Simulation summary

I4/mmm In(101) on R-3 La4Ti3O12(0001); r2SCAN+rVV10 (remark: this method failed a lab check: work of separation); W_sep: 0.622 J/m^2
I4/mcm Pt3Ge(112) on F-43m AlAs(110); r2SCAN+rVV10 (remark: this method failed a lab check: work of separation); W_sep: 1.97 J/m^2
monoclinic HfTe3(001) on orthorhombic BaB2Se6(001); r2SCAN+rVV10 (remark: this method failed a lab check: work of separation); W_sep: 0.295 J/m^2
cubic SrHg(100) on orthorhombic CaH2(011); r2SCAN+rVV10 (remark: this method failed a lab check: work of separation); W_sep: 0.713 J/m^2
cubic Fe(100) on CsCl-type HoMg(100); r2SCAN+rVV10; W_sep: 2.63 J/m^2; minimum distance across the interface d_min: 2.48 angstrom; Φ(Fe) − Φ(HoMg): 0.837 eV
tetragonal TiAl(101) on tetragonal KInTe2(100); r2SCAN+rVV10 (remark: this method failed a lab check: work of separation); W_sep: 1.25 J/m^2
B3 AlSb(110) on B1 MgO(100), fit 2; r2SCAN+rVV10; W_sep: 0.403 J/m^2; minimum distance across the interface d_min: 1.88 angstrom; dipole-induced potential shift at the interface: 1.78 eV
Au(001) coating on KBr(110) (rock salt structure); r2SCAN+rVV10 (remark: this method failed a lab check: a work of adhesion's change between two substrates); W_sep: 0.470 J/m^2; W_adh (upper limit 2 × metal surface energy): 0.473 J/m^2; contact angle: 131 degrees
trigonal TiTe2(0001) on B3 BeTe(110); r2SCAN+rVV10 (remark: this method failed a lab check: work of separation); W_sep: 0.221 J/m^2
tetragonal Ga2AsP(001) [zincblende (100)] on tetragonal SrTiN2(001); r2SCAN+rVV10; W_sep: 1.38 J/m^2; minimum distance across the interface d_min: 1.94 angstrom; dipole-induced potential shift at the interface: 2.73 eV
pyrite-type PdSb2(100) on rock-salt ThGe(100); r2SCAN+rVV10; W_sep: 1.38 J/m^2; minimum distance across the interface d_min: 2.56 angstrom; Φ(PdSb2) − Φ(ThGe): 0.756 eV
orthorhombic CsS(101) on orthorhombic CdP2(100), fit 2; r2SCAN+rVV10; W_sep: 0.500 J/m^2; minimum distance across the interface d_min: 2.58 angstrom; dipole-induced potential shift at the interface: -3.11 eV
In(101) on Sn-ended Ti2SnC(0001) (211 MAX structure); r2SCAN+rVV10; W_sep: 1.43 J/m^2; W_adh (upper limit 2 × metal surface energy): 1.03 J/m^2; contact angle: 0 degrees; vertical distance across the interface: 2.80 angstrom
P4/nmm BiOF(001) on F-43m BAs(110); r2SCAN+rVV10; W_sep: 0.469 J/m^2; minimum distance across the interface d_min: 1.44 angstrom; dipole-induced potential shift at the interface: -1.48 eV
tetragonal CrO2(110) on rhombohedral Ti8C5(01-12); r2SCAN+rVV10; W_sep: 7.17 J/m^2; minimum distance across the interface d_min: 1.91 angstrom; Φ(CrO2) − Φ(Ti8C5): 2.25 eV
Pnma IrSi(101) on Pnma YF3(010); r2SCAN+rVV10 (remark: this method failed a lab check: work of separation); W_sep: 0.297 J/m^2